Calculated properties

crystal	symmetry	case	functional	remark	surface energy [J/m²]
AlIn$_{4}$Ti$_{5}$ (110) surface	P4/mmm	8.3 Å thick film	SevenNet-l3i5 (machine-learned potential)	-	1.13
MgSe$_{2}$Zn (110) surface	I$\bar{4}$2d	6.2 Å thick film	r2SCAN meta-GGA	-	0.51
Ge$_{2}$LaNiPd (100) surface	P4/nmm	4.2 Å thick film	r2SCAN meta-GGA	-	1.26
MnNb$_{2}$Ta$_{2}$ (110) surface	I4/mmm	8.9 Å thick film	HSE06 hybrid DFT	doubtful: it includes the strain energy of another functional's geometry	2.66
CaHgSn (11$\bar{2}$0) surface	P6$_{3}$mc	9.6 Å thick film	HSE06 hybrid DFT	doubtful: it includes the strain energy of another functional's geometry	0.71
C$_{2}$La$_{6}$N (010) surface	C2/m	3.6 Å thick film	PET-OMAD-S (machine-learned potential)	-	0.66
CuF$_{6}$NiSr (100) surface	C2	8.1 Å thick film	HSE06 hybrid DFT	-	0.46
BiSc$_{3}$Te$_{2}$ (110) surface	I4/mmm	11.7 Å thick film	HSE03	doubtful: it includes the strain energy of another functional's geometry	0.30
VMoRu	P4/nmm	(001) surface, 9.2 Å film	MACE-MPA-0 (machine-learned potential)	-	2.07
AsBa$_{2}$GaSn (100) surface	P2$_{1}$/m	7.5 Å thick film	DFT (PBEsol)	-	0.29
MgGa2SiN4	I-42m	(100) surface, 6.8 Å film	PBEsol+D3(BJ)	doubtful: it includes the strain energy of another functional's geometry	3.82
MoSi$_{6}$TaW (110) surface	I4mm	6.8 Å thick film	PET-MAD-S 1.6 (machine-learned potential)	-	2.26
La4RuIr	Cmmm	(100) surface, 18.8 Å film	DFT (PBEsol)	-	0.77
Au$_{2}$NSr$_{4}$ (100) surface	I4/mmm	7.6 Å thick film	MS1	doubtful: it includes the strain energy of another functional's geometry	0.47
BBaCuSe$_{3}$ (100) surface	C2/m	15.4 Å thick film	HSE12s+SOC	doubtful: it includes the strain energy of another functional's geometry	0.30
InAlS2	Ima2	(010) surface, 9.0 Å film	PET-MAD-S 1.6 (machine-learned potential)	-	0.28